Co2AgTa in No. 123 by LDA => average electron speed at the Fermi level 4.282 10⁵ m/s
L11 CuPt by PBE => average electron speed at the Fermi level 7.620 10⁵ m/s, polarization-averaged intraband plasma energy 7.089 eV, ħω_p,ab 7.938 eV, c-axis unscreened plasma energy 4.973 eV, ⟨ρλ⟩ (orientational average) 8.044 10⁻¹⁶ Ω m², product of resistivity and electron mean free path in the ab plane 6.545 10⁻¹⁶ Ω m²